Computed values

r²SCAN predicts that Al_i at the 90° C-core Shockley partial in the basal plane of SiC in P6₃mc, hexagonal (4H polytype, Burgers vector 1/3⟨1-100⟩, line along ⟨11-20⟩, glide plane (0001), core structure: glide set, with the double-period reconstruction, one defect per 12.3 Å of line) (remark: this method missed its lab check in Si) has a segregation energy from the bulk (charge state +3) to the dislocation core (charge state +1), Fermi level at mid-gap, sign chosen so that positive means attraction of 3.79 eV, a binding energy to the dislocation in charge state +3 (positive = attractive) of 1.74 eV, a binding energy to the dislocation in charge state +2 (positive = attractive) of 3.42 eV and a binding energy to the dislocation in charge state +1 (positive = attractive) of 4.71 eV.
r²SCAN predicts that As_P substitutional defect at a 30° Shockley partial with In core in InP in F4̄3m, cubic (Burgers vector 1/6⟨112⟩, line along ⟨110⟩, glide plane (111), core structure: glide set, with its core atoms paired along the line, one defect per 16.7 Å of line) (remark: this method missed its lab check in Si) has a binding energy to the dislocation (positive = attractive) at a Fermi level 0.56 eV above the VBM of 0.13 eV and a binding energy to the dislocation (positive = attractive) at a Fermi level 1.01 eV above the VBM of 0.10 eV.
HSE06 on r2SCAN geometries predicts that Ti_i at the core of the vacancy-type Frank partial dislocation in Si in Fd3̄m, cubic (Burgers vector 1/3⟨111⟩, line along ⟨110⟩, fault plane (111), core structure: 5/7 ring, with every atom fourfold, one defect per 15.4 Å of line) (remark: the same calculation in r2SCAN missed its lab check) has a binding energy to the dislocation in charge state +1 (positive = attractive) of 0.63 eV and a binding energy to the dislocation in charge state 0 (positive = attractive) of 1.11 eV.
HSE06 on r2SCAN geometries predicts that Ge_Ga at the Ga core of the 90° Shockley partial dislocation in GaAs in F4̄3m, cubic (Burgers vector 1/6⟨112⟩, line along ⟨110⟩, glide plane (111), core structure: glide set, with the double-period reconstruction, one defect per 16.0 Å of line) (remark: the same calculation in r2SCAN missed its lab check in Si; includes the potential of a charged line, which depends on the cell) has a binding energy to the dislocation in charge state +1 (positive = attractive) of 0.85 eV.
dielectric-dependent r2SCAN hybrid on r2SCAN geometries predicts that C_i at the Lomer dislocation in Ge in Fd3̄m, cubic (Burgers vector 1/2⟨110⟩, line along ⟨110⟩, glide plane (001), core structure: 5/7 ring, one defect per 16.1 Å of line) (remark: the same calculation in r2SCAN missed its lab check in Si; may be much too strong, as the cell's other dislocations add to the shear; an electronic state is unsure; the crystal between the cell's cores is strongly sheared) has a dislocation binding energy (positive = attractive), EF at 12% of the gap above the VBM, charge 0 at the core and +1 in the bulk of 1.48 eV.
r²SCAN predicts that substitutional O on the N site at a pure-edge threading dislocation (b = a) in GaN in P6₃mc, hexagonal (Burgers vector 1/3⟨11-20⟩, line along [0001], glide plane (1-100), core structure: 8 ring, one defect per 10.4 Å of line) (remark: this method missed its lab check in Si; the clean core has a lower form, which was corrected for) has a binding energy to the dislocation (positive = attractive) at a Fermi level 0.5 eV above the VBM of 1.14 eV and a binding energy to the dislocation (positive = attractive) at a Fermi level 2.03 eV above the VBM of 2.37 eV.
HSE06 on r2SCAN geometries predicts that interstitial H at the Al core of the 30° Shockley partial in AlAs in F-43m (Burgers vector 1/6⟨112⟩, line along ⟨110⟩, glide plane (111), core structure: glide set, with its core atoms paired along the line, one defect per 16.1 Å of line) (remark: the same calculation in r2SCAN missed its lab check in Si; includes the potential of a charged line, which depends on the cell) has a binding energy to the dislocation (positive = attractive) at a Fermi level 0.86 eV above the VBM of 2.17 eV and a binding energy to the dislocation (positive = attractive) at a Fermi level 1.83 eV above the VBM of 0.59 eV.
HSE06 on r2SCAN geometries gives Ni_Ga substitutional defect at a 90° Shockley partial with P core in GaP in F4̄3m, cubic (Burgers vector 1/6⟨112⟩, line along ⟨110⟩, glide plane (111), core structure: glide set, with the double-period reconstruction, one defect per 15.4 Å of line) (remark: the same calculation in r2SCAN missed its lab check in Si; includes the potential of a charged line, which depends on the cell) a segregation energy from the bulk (charge state -1) to the dislocation core (charge state -2), Fermi level at mid-gap, sign chosen so that positive means attraction of 1.06 eV, a binding energy to the dislocation in charge state -1 (positive = attractive) of 0.77 eV and a binding energy to the dislocation in charge state -2 (positive = attractive) of 1.58 eV.